First-principles data

1. Sn₂GeSi (P4̄m2, #115): GFN1-xTB (tight binding) volume per atom 28 Å³ per atom
2. CuPd₃Pt₂ (P4/mmm, #123): HSE06 hybrid DFT calculated electronic band gap 0.0 eV
3. AlNbO4 (F-43m), at 8 GPa: DFT (PBEsol) calculated E_g (direct) 5.269 eV
4. Al₂AsSb (P4̄m2, #115), +1.2% biaxial strain in the (001) plane: PET-OMAD-S (machine-learned potential) total energy per atom referenced to zero strain 2.028 meV/atom, average of the two in-plane principal stresses (tension taken as positive) 1.023 GPa
5. TiZrBa₂N₄ (I4̄, #82): DFT (PBEsol) volume per atom 18 Å³ per atom
6. Hf5Co (P4/mmm): HISS C33 154.3 GPa, C44 83.01 GPa, Poisson's ratio from the Hill-averaged bulk and shear moduli 0.301, longitudinal sound speed in the polycrystalline material 3.898 km/s, isotropic aggregate V_S 2.079 km/s, Debye temperature (elastic) 253.6 K
7. SnGe₄Se₄Te (R3m, #160), -1.5% biaxial strain in the (0001) plane: r2SCAN meta-GGA total energy per atom referenced to zero strain 2.629 meV/atom, average of the two in-plane principal stresses (tension taken as positive) -1.032 GPa
8. Pt₃RhHf₂ (P4mm, #99): DFT (PBEsol) wavenumber of the lowest-lying optical phonon at the Brillouin zone centre (negative if imaginary) 63.85 1/cm